{"compound": "InGaSSe", "space_group": "R3m", "system": "isolated sheet, 2 layers thick", "method": "DFT (LDA)", "cleavage energy E_cl [J m⁻²]": 0.16}
{"compound": "WSSe", "space_group": "P-3m1", "system": "isolated sheet, 2 layers thick", "method": "r2SCAN+D3(BJ)", "harmonic average of the effective mass of holes over crystal directions [m_e]": 0.782}
{"compound": "SnGe2Si3N8", "space_group": "Pm", "system": "neutral Sn-on-Si antisite (site 3 of 3), 28-atom cell, from the pure elements", "method": "DFT (LDA)", "remark": "doubtful: it includes the strain energy of another functional's geometry", "formation enthalpy [eV]": 2.74}
{"compound": "SrIr2", "space_group": "I41/amd", "system": "La(Sr) defect, 25% La-doped, under -1% (001) epitaxial strain", "method": "DFT-PBEsol", "unit cell dimension a [Å]": 5.354, "cell length c [Å]": 7.743, "mean distance between the dopant and its 16 nearest neighbours [Å]": 3.190, "relative change in volume per atom [%]": 0.043}